Computed values

Q: What does HSE06 give for B$_{2}$CuPt in #119 (pressure: 4.5 GPa)?
A: The calculated band gap is 0.00 eV.

Q: What does LAK give for AgAlScSn in #47 (lattice fixed to that of ScAgGaSn)?
A: The calculated band gap is 0.00 eV.

Q: What does LDA give for NaBeAs in P-6m2?
A: The elastic modulus C$_{13}$ is 5.50 GPa, the elastic modulus C$_{33}$ is 69.18 GPa, the elastic modulus C$_{44}$ is 10.92 GPa and the VRH Poisson's ratio is 0.246.

Task: estimate the PBEsol result for ZrTaNb2 in Fm-3m.
Answer: D(E) averaged from about 0.2 eV below to about 0.2 eV above E$_{F}$ 1.646 states/eV per atom, average Fermi velocity 4.534 10⁵ m/s, Voigt–Reuss–Hill shear modulus 30.86 GPa, Hill-averaged Young's modulus 87.04 GPa, elastic modulus C$_{11}$ 217.4 GPa and elastic modulus C$_{12}$ 133.2 GPa

Q: What does OFR2 give for AlRu$_{7}$ in #225?
A: The calculated band gap is 0.00 eV.

Task: estimate the PET-OMat-S (machine-learned potential) result for InMgRh$_{2}$ in #123.
Answer: formation energy -0.49 eV per atom

Task: estimate the PET-OMat-S (machine-learned potential) result for SiTe$_{2}$ in #122 (-1.6% uniaxial deformation along [001]).
Answer: V/N 35.7 Å³/atom

Q: What does PBEsol give for PbSn$_{4}$Te$_{5}$ in #12?
A: The Voigt–Reuss–Hill shear modulus is 29.36 GPa, the Hill-averaged Young's modulus is 72.75 GPa, the VRH Poisson's ratio is 0.239, the longitudinal sound velocity v$_{l}$ (polycrystalline) is 3.510 km s⁻¹, the S-wave velocity of the polycrystalline material is 2.055 km s⁻¹ and the Debye temperature Θ$_{D}$ from the average sound velocity is 214.7 K.

Task: estimate the HSE12s result for NbNiSi$_{2}$ in #129 (remark: doubtful).
Answer: V/N 13.6 Å³/atom

Task: estimate the r2SCAN result for Co$_{5}$Pd in #164 (pressure: 5 GPa).
Answer: relative volume variation -2.280 %

Task: estimate the GW (G₀W₀@r2SCAN) result for FRbS$_{2}$Sn in #11.
Answer: calculated band gap 3.74 eV

Q: What does GW (G₀W₀@r2SCAN) give for CuNbO$_{3}$ in #12 (-2% (001) biaxial strain)?
A: The calculated band gap is 2.50 eV.
In the lab, unstrained CuNbO3 (C2/m) shows a band gap of 2.0 eV (approximate value).

Task: estimate the HSE06 result for CaHfO$_{6}$PbZr in #8.
Answer: ω$_{max}$(Γ) of the simulation cell 798.9 cm^-1

Task: estimate the PBEsol result for Al$_{2}$InSb$_{3}$ in #44.
Answer: ρ$_{calc}$ 4.775 g/cm³, average distance from each atom to its closest neighbor 2.690 Å, cell parameter a 4.445 Å, unit-cell edge length b 13.31 Å, c 6.276 Å and ⟨d$_{NN}$⟩ (Sb site, 4-fold coordination) 2.721 Å

Q: What does MACE-MPA-0 (machine-learned potential) give for ordered BaCaSi$_{0.5}$Ge$_{0.5}$S$_{4}$ in #6?
A: The V/N is 25.9 Å³/atom.

Task: estimate the MS2 result for Ca$_{4}$F$_{3}$H$_{5}$ in #215.
Answer: formation energy -1.86 eV per atom

Q: What does r2SCAN+D3(BJ) give for gamma-N$_{4}$Si$_{3}$ (shear strain of +1.8% between the [001] and [110] directions)?
A: The E(ε) − E(0) is 3.015 meV per atom and the shear stress σ$_{s}$ is 6.568 GPa.

Q: What does r2SCAN give for ScInO in R-3m?
A: The c-axis resistivity–mean free path product is 46.35 10⁻¹⁶ Ω m².

Task: estimate the r2SCAN result for Lu3Al in Pm-3m.
Answer: V/N 24.8 Å³/atom

Task: estimate the BLYP result for C$_{2}$Mg in #191 (lattice fixed to that of MgB$_{2}$).
Answer: D(E) averaged from about 0.2 eV below to about 0.2 eV above E$_{F}$ 0.453 states/eV per atom and average Fermi velocity 7.262 10⁵ m/s

Q: What does r2SCAN+D3(BJ) give for Al4P2AsSb in R3m?
A: The calculated minimum direct band gap is 1.138 eV.

Q: What does rVV10 give for BrH$_{4}$P in #129 (shear strain of +3% between the [100] and [001] directions) (remark: without LO-TO splitting)?
A: The ω$_{max}$(Γ) is 2380 cm^-1.

Q: What does MVS give for Sr2FeAuO6 in R-3 (remark: not the ground state)?
A: The calculated band gap is 0.00 eV.

Task: estimate the rev-vdW-DF2 result for Lu$_{2}$Te$_{3}$ in #11 (remark: doubtful: it includes the strain energy of another functional's geometry).
Answer: formation energy -1.28 eV per atom

Q: What does PET-OMAD-S (machine-learned potential) give for As$_{2}$Mo in #12 (remark: without LO-TO splitting)?
A: The ω$_{max}$(Γ) is 295 cm^-1.

Q: What does r2SCAN give for Pb$_{3}$Si$_{2}$Sn$_{3}$ in #156 (-0.5% (0001) biaxial strain)?
A: The strain along the (0001) plane normal is 0.348 %.

Task: estimate the r2SCAN result for Al$_{3}$NiRh$_{2}$ in #123.
Answer: cell parameter a 2.963 Å, c 8.709 Å, ρ$_{calc}$ 7.500 g/cm³ and average distance from each atom to its closest neighbor 2.537 Å

Q: What does LDA give for GaAl2PAs2 in I-4m2?
A: The formation energy is -0.46 eV per atom.

Q: What does PBEsol give for Cd$_{2}$PbS$_{2}$Te in #44 (remark: doubtful: it relaxed to a cell whose proportions differ from the given one's by over 8%)?
A: The Voigt–Reuss–Hill shear modulus is 10.79 GPa, the Hill-averaged Young's modulus is 28.76 GPa, the VRH Poisson's ratio is 0.333, the longitudinal sound velocity v$_{l}$ (polycrystalline) is 2.660 km s⁻¹ and the S-wave velocity of the polycrystalline material is 1.331 km s⁻¹.

Task: estimate the r2SCAN result for ordered SrRu$_{2}$Si$_{1.5}$Ge$_{0.5}$ in #38 (pressure: 10 GPa).
Answer: lowest zone-center optical phonon frequency (negative if imaginary) 131.5 cm^-1

Q: What does r2SCAN give for In$_{2}$Rh in #36 (+1.5% uniaxial deformation along [001])?
A: The longest In–X distance (X = first-shell neighbor) is 2.726 Å and the mean lateral strain ε$_{lat}$ is -0.635 %.

Q: What does r2SCAN give for Ag$_{8}$CuNi in #65 (-1.5% (001) biaxial strain)?
A: The lowest zone-center optical phonon frequency (negative if imaginary) is 67.71 cm^-1.